monoclinic HfO2 in P21/c, Nb on Hf's site next to S on O's site, charge +1, on the O site with 3 Hf at 2.04 to 2.14 Å
functional: r2SCAN
remark: such values missed their lab check, which had only other elements; the frozen core may make Hf's shifts 10 to 20% too large
Hf 4f core-electron binding energy shift ΔCEBE referenced to defect-free bulk (initial-state model, mean of 2 atoms at a distance of 3.0 Å from the defect centre): 0.27 eV
initial-state Hf 4f BE shift vs. pristine bulk (one atom, 3.3 Å from defect center): 0.34 eV
initial-state Hf 4f BE shift vs. pristine bulk (one atom, 3.4 Å from defect center): 0.13 eV
initial-state Hf 4f BE shift vs. pristine bulk (one atom, 4.3 Å from defect center): 0.36 eV